AuMn2C (11-20) surface (R-3m, rhombohedral), 4.3 Å thick film; DFT-r2SCAN; electronic DOS in a window of about ±0.2 eV centered on the Fermi energy 0.446 states/eV per atom; spin polarisation near the Fermi level -31.91 %; largest local magnetic moment (spin contribution) 3.422 Bohr magnetons
InBi (P4/nmm), (100) surface, 7.3 Å film; DFT-PBEsol; γ_surf 0.47 J/m²
NiBiAsO5 (P-1), neutral Bi vacancy, 32-atom cell; DD-r2SCANH (remark: doubtful); computed maximum gap around the Fermi energy 1.637 eV
AlZnCuNi (110) surface (P4mm, tetragonal), 8.2 Å thick film; DFT-r2SCAN; electron work function 4.77 eV
CdS (P42/mnm), (101) surface, 10.7 Å film; DFT-PBEsol; γ_surf 0.43 J/m²
NiCo2HfSi5 (P3m1, trigonal), point defect Ge_Si (site 5 of 5), substituted fraction x = 1/20; DFT-PBEsol; substitutional energy 0.53 eV
AgRhSr4 (010) surface (C2/c, monoclinic), 14.4 Å thick film; DFT-r2SCAN; electronic DOS in a window of about ±0.2 eV centered on the Fermi energy 0.645 states/eV per atom
CoIrTa4 (P4/mcc, tetragonal); optB86b-vdW (remark: doubtful: it includes the strain energy of another functional's geometry); E_form -0.32 eV atom⁻¹